Computed values

O(2×2)/Ru(0001) surface with hcp-site O at 1/4 ML coverage, surface Ru atom (bonded to H, O and 9 Ru; 1.1 Å below the adsorbate-free surface's top heavy atom; one of 2 alike) beside reacted SiH3(NEt2) (split into C4H11NSi (on O and Ru) and 2 × H (on Ru)), adsorption density 0.99 nm⁻² by r2SCAN on r2SCAN+rVV10 geometries (remark: other products may be lower) → net Bader charge of the ruthenium atom in the ground state 0.31 e, Bader charge of Ru with the core hole (hole charge included) -0.01 e